DFT results

We ran r2SCAN on Ba2La4SO7 (R3m, #160) (+1.5% biaxial strain in the (0001) plane) and found that its energy relative to the unstrained cell is 4.464 meV/atom and its mean in-plane stress, positive in tension is 2.167 GPa.
When Cu2TeBr6 (R-3, #148) (+2.4% uniaxial strain along [1-100]) is calculated with optPBE-vdW, the energy relative to the unstrained cell is 1.284 meV/atom and the uniaxial stress, positive in tension is 0.573 GPa.
We ran r2SCAN+D3(BJ) on Hf2PtSe3STe2 (Cm, #8) (+3% biaxial strain in the (001) plane) and found that its energy relative to the unstrained cell is 16.90 meV/atom and its mean in-plane stress, positive in tension is 3.442 GPa.
When Zn3CdSSe2Te (P1, #1) (-0.8% uniaxial strain along [001]) is calculated with Stillinger-Weber (force field), the energy relative to the unstrained cell is 0.416 meV/atom and the uniaxial stress, positive in tension is -0.680 GPa.
We ran PBEsol on Cs2Ga2As2O (C2/m, #12) (+4.5% shear strain between [100] and [010]) and found that its energy relative to the unstrained cell is 3.851 meV/atom and its shear stress is 1.058 GPa.
We ran PET-MAD-S 1.6 (machine-learned potential) on TiN (-1% biaxial strain in the (111) plane) and found that its energy relative to the unstrained cell is 2.643 meV/atom and its mean in-plane stress, positive in tension is -4.473 GPa.
We ran r2SCAN+D3(BJ) on ZrTe2S6 (C2/m) (-1% biaxial strain in the (001) plane) and found that its energy relative to the unstrained cell is 1.150 meV/atom and its mean in-plane stress, positive in tension is -0.763 GPa.
When CdZn3Se4 (R3m) (+2.4% biaxial strain in the (11-20) plane, other dimensions held) is calculated with PBEsol, the energy relative to the unstrained cell is 11.53 meV/atom and the mean in-plane stress, positive in tension is 3.083 GPa.